First-principles data

When Ir5Ca2B4 in Fmmm is calculated with r2SCAN, the interband ε2 (0.5 eV) is 17, the interband ε2 (0.75 eV) is 12, the interband ε2 (1 eV) is 15, the interband ε2 (1.25 eV) is 19, the interband ε2 (1.5 eV) is 26 and the interband ε2 (2 eV) is 15. When PbAgTm in P-62m is calculated with r2SCAN, the bulk modulus is 76 GPa. When Al3Ru in Cmcm is calculated with r2SCAN, the states at the Fermi level per eV per atom of its element (Ru 4d) is 0.52 and the states at the Fermi level per eV per atom of its element (Al 3p) is 0.24. We ran r²SCAN+rVV10 on PCl5 in P4/n and found that its hole mass (in the ab plane) is 3.3 m_e. We ran r²SCAN+U+rVV10 on amarantite (Fe2O(SO4)2·7H2O) and found that its hole mass (at 19° from c) is 7.7 m_e, its hole mass (at 21° from the normal to the bc plane) is 9.6 m_e and its hole mass (at 10° from the normal to the ac plane) is 16 m_e. We ran r2SCAN on YScCSe in P-3m1 and found that its formation energy is -1.36 eV/atom. When Pt3NbY2Si4 in P-4m2 is calculated with r2SCAN, the volume is 17.7 Å³/atom. When InAu4Sc2Y in R-3m is calculated with r2SCAN, the field gradient Vzz (In) is -0.28 ×10²¹ V/m², the field gradient's asymmetry (In) is 0.00, the quadrupole coupling size (In) is 5.15 MHz and the highest NQR line (In) is 0.858 MHz.